[PBEsol] WTaSi4 (No. 65): near-Fermi-level density of states (DOS, window half-width ≈ 0.2 eV) = 0.237 states/eV per atom
[PBEsol] Sn4C3Ge (No. 156): near-Fermi-level density of states (DOS, window half-width ≈ 0.2 eV) = 0.258 states/eV per atom